First-principles data

With MS0, we obtain for Ag₂SiS₃ (Cc, #9) a me* of 0.23 m₀.